With RPBE//rev-vdW-DF2, we obtain for splitting of CH2OH* into co-products CH2* and OH* on the (10-11) face of ruthenium (remark: not checked against measurements) a ΔE_rxn (species adsorbed separately) of -1.03 eV.
With r2SCAN+rVV10, we obtain for the reaction MoO2(acac)2 → MoO(acac)2* + O* (MoO2(acac)2 = bis(acetylacetonato)dioxomolybdenum) at a full inhibitor layer of acetic acid (bound by AcOH → C2H3O* + O* + ½ H2; 3.9 per nm²) on Mo(110) (clean surface) (simulation cell cross-section 1.54 nm²) (remark: not checked against measurements; other bonds change too) a ΔEr for forming the adsorbed products from the non-interacting reactants of -3.43 eV.